Calculated properties

We ran r2SCAN+rVV10 on a surface Cu atom (bonded to 9 Cu, and to Al of the adsorbate; level with the adsorbate-free surface's top heavy atom; one of 3 alike) beside intact adsorbed Al2Cl6 on clean Cu(111) (areal coverage of 1.14 per square nanometer) (remark: partly dissociated, with a bond stretched by over 18%; at best metastable, as a reacted form is lower) and found that its shortest Cu–Cu bond length is 2.44 Å, its largest bonded Cu–Cu distance is 2.53 Å and its distance from surface Cu to the bonded Al atom of the adsorbate is 2.62 Å.